| Crystal | System | Method | Remark | Lower limit of log10 of the uptake-rate ratio Ru(0001)/ZnO at 150 °C | Lower limit of log10 of the uptake-rate ratio Ru(0001)/ZnO at 250 °C | Lower limit of log10 of the uptake-rate ratio Ru(0001)/ZnO at 350 °C | Upper bound for the uptake rate on Ru(0001) relative to that on ZnO, as log10, at 150 °C | Upper bound for the uptake rate on Ru(0001) relative to that on ZnO, as log10, at 250 °C | Upper bound for the uptake rate on Ru(0001) relative to that on ZnO, as log10, at 350 °C |
|---|---|---|---|---|---|---|---|---|---|
| bare Ru(0001) versus hydroxylated wurtzite ZnO(0001), with 5.6 bridging OH per nm² | initial uptake of bis(cyclopentadienyl)ruthenium with no inhibitor, precursor at 10 Pa | transition-state theory on optB88-vdW//r2SCAN+rVV10 (no better than guessing on published processes) | r2SCAN+rVV10 missed its lab check on sticking probabilities; first steps on ideal surfaces, not a film's selectivity; the limits are for a further step that takes 1 s or no time; this approach missed its lab check on selectivity; uptake on Ru(0001) may be too high | 12.4 | 10.9 | 9.9 | 15.0 | 13.0 | 11.6 |